Calculated properties

According to perturbation theory for the Raman spectrum (r2SCAN, on rev-vdW-DF2's modes), SiS2 [P3_121, #152] has a Raman scattering efficiency of the strongest peak above 50 cm⁻¹ of 1846.5 10⁻⁹ per cm and steradian, a Raman efficiency summed over all non-longitudinal modes above 50 cm⁻¹ of 3241.1 10⁻⁹ per cm and steradian and an integrated intensity of the strongest Raman peak relative to the total above 50 cm⁻¹ (LO modes excluded) of 57 %.